First-principles data

crystal & system & functional & remark & (0/-1) charge transition level above the VBM of Si$_{0.5}$Ge$_{0.5}$ [eV] & (-1/-2) charge transition level above the VBM of Si$_{0.5}$Ge$_{0.5}$ [eV] \\
\hline
Ge dangling bond (backed by two Si and one Ge) with N in place of the Ge near the interface of SiO2 on relaxed Si0.5Ge0.5(001) & at a depth of 0.9 Å in the Si$_{0.5}$Ge$_{0.5}$ from interface 1 & TASK & one site in one model; a metastable level in HSE06; the same calculation in HSE06 missed its lab check & 0.82 & 0.89 \\